Calculated properties

MgNb2O6(100) [Pbcn]/HfO2(210) [Pca2_1] junction | r²SCAN+rVV10 with HSE06 band edges | ΔE_v (MgNb2O6 relative to HfO2): -0.488 eV | ΔE_c (MgNb2O6 relative to HfO2): -1.35 eV
ZrO2(110) [Fm-3m]/GdTaO4(001) [P2/c] junction | r²SCAN+rVV10 with HSE06 band edges (remark: 4f levels left out) | ΔE_v (ZrO2 relative to GdTaO4): 0.775 eV | ΔE_c (ZrO2 relative to GdTaO4): 0.168 eV
P42/mnm SnO2(110) on R-3 SbI3(10-11) | r²SCAN+rVV10 with HSE06 band edges | ΔE_v (SnO2 relative to SbI3): -2.16 eV | ΔE_c (SnO2 relative to SbI3): -1.50 eV
SrCl2(111) [Fm-3m]/Si(111) [Fd-3m] junction | r²SCAN+rVV10 with HSE06 band edges | ΔE_v (SrCl2 relative to Si): -3.64 eV | ΔE_c (SrCl2 relative to Si): 1.89 eV
ZnTe(110) [F-43m]/Na2Te(110) [Fm-3m] junction | r²SCAN+rVV10 with HSE06 band edges | ΔE_v (ZnTe relative to Na2Te): 0.867 eV | ΔE_c (ZnTe relative to Na2Te): 0.181 eV
Li2CN2(101) [I4/mmm]/InSe(0001) [P6_3/mmc] junction | r²SCAN+rVV10 with HSE06 band edges | ΔE_v (Li2CN2 relative to InSe): 0.406 eV | ΔE_c (Li2CN2 relative to InSe): 4.20 eV
Fm-3m CaS(100) on Pnma SrZrO3(010) | r²SCAN+rVV10 with HSE06 band edges | ΔE_v (CaS relative to SrZrO3): 1.82 eV | ΔE_c (CaS relative to SrZrO3): -0.0889 eV
SiO2(01-11) [P3_221]/GaSb(110) [F-43m] junction | r²SCAN+rVV10 with HSE06 band edges | ΔE_v (SiO2 relative to GaSb): -4.31 eV | ΔE_c (SiO2 relative to GaSb): 2.94 eV